First-principles data

1. CdMg4S4Se (I-4m2), -1.5% biaxial strain in the (110) plane: DFT (r2SCAN) cell parameter a 4.091 angstrom, unit-cell edge length c 28.28 angstrom, crystal density 2.927 g/cm^3, mean nearest-neighbour (NN) spacing 2.469 angstrom, minimum first-shell coordination distance d_min of S 2.445 angstrom, largest S–ligand distance in the first coordination shell 2.534 angstrom
2. tetragonal YCr₂Ga₂C (#123): DFT-LDA E_form -0.37 eV atom⁻¹
3. tetragonal Ag₂HgSiSe₄ (#121), sheared by +4.5% between the [110] and [001] axes: DFT (PBEsol) frequency of the lowest Γ-point optical mode (negative values denote imaginary frequencies) 16.78 1/cm
4. orthorhombic Ti₅NbC₂N₄ (#38): MACE-MPA-0 (machine-learned potential) mean atomic volume 10.8 Å^3/atom
5. hexagonal ZrTa₂SiC₂ (#186), same cell size and shape as ZrTa₂AlC₂: DFT (PBEsol) resistivity ρ at 300 K 64.1 μΩ-cm
6. trigonal MgSc₂GeO₆ (#164), (0001) biaxial strain, ε = -1.6%: GAM (remark: without LO-TO splitting) highest optical phonon frequency at Γ 770 1/cm
7. cubic InAuSn (#216), same cell size and shape as InNiSn: DFT (PBEsol) electron-phonon coupling parameter 0.350, electron mean free path (EMFP) at 300 K 15.22 nm
8. orthorhombic Ba₂InAlO₅ (#74): DFT (r2SCAN) E_form -2.81 eV atom⁻¹
9. tetragonal ordered Mg₀.₅Zn₀.₅O (#115): r2SCAN-L E_form -2.19 eV atom⁻¹
10. RbLi2YCl6 (R-3): WC theoretical energy gap 5.20 eV
11. rhombohedral Ba₄N₂HCl (#166): DFT (r2SCAN) static k value 54.8
12. monoclinic ordered Mg₀.₂₅Zn₀.₇₅Te₀.₂₅Se₀.₇₅ (#6): DFT (PBEsol) (remark: without LO-TO splitting) highest optical phonon frequency at Γ 301 1/cm
13. α-Bi2O3 (P21/c), -0.8% biaxial strain in the (001) plane: DFT (PBEsol) E(ε) − E(0) 0.861 meV per atom, direction-averaged in-plane stress σip (positive for tension) -1.082 GPa
14. SnTi2Se6 (C2/m): DFT-LDA (remark: doubtful: it includes the strain energy of another functional's geometry) E_form -0.80 eV atom⁻¹
15. monoclinic ordered Ga₀.₂₅Al₀.₇₅P₀.₂₅As₀.₇₅ (#8), (010) biaxial strain, ε = -0.5%: GFN1-xTB (tight binding) E(ε) − E(0) 0.424 meV per atom, direction-averaged in-plane stress σip (positive for tension) -0.618 GPa
16. tetragonal Sr₂Ca₂Sb₂S (#139): DFT (PBEsol) theoretical energy gap 0.75 eV
17. trigonal AlB₂N₃ (#156), (112̄0)-plane biaxial strain: +2%, cell clamped out of plane: DFT (PBEsol) theoretical energy gap 2.71 eV
18. tetragonal BaHfN₂ (#129): PET-MAD-S 1.6 (machine-learned potential) mean atomic volume 17.9 Å^3/atom
19. monoclinic Cd₂MnI₅Cl (#8): optB86b-vdW highest spin magnetic moment among all atomic sites 4.353 Bohr magnetons
20. P (Amm2): mTASK theoretical smallest valence-to-conduction band gap at the same k-point 2.115 eV [experiment: P (black phosphorus, Cmce): band gap = 0.3 eV (bulk)]
21. trigonal ordered AlP₀.₅As₀.₅ (#156), uniaxial [0001] strain of +1.5%: GFN1-xTB (tight binding) mean atomic volume 21.6 Å^3/atom
22. trigonal FrRbAg₂Te₂ (#164), sheared by +3.38% between the [112̄0] and [11̄00] axes: DFT (r2SCAN) frequency of the lowest Γ-point optical mode (negative values denote imaginary frequencies) 34.36 1/cm
23. tetragonal CuCo₂Al₃ (#123): DFT (PBEsol) bulk modulus B0 169 GPa
24. trigonal TlCdRhCl₆ (#149), (101̄0) biaxial strain, ε = +1%: PET-OMAD-S (machine-learned potential) frequency of the lowest Γ-point optical mode (negative values denote imaginary frequencies) 24.20 1/cm